DFT results

## B1 GaN
PBE results
energy difference ΔE with respect to the wurtzite phase: 477.3 meV per atom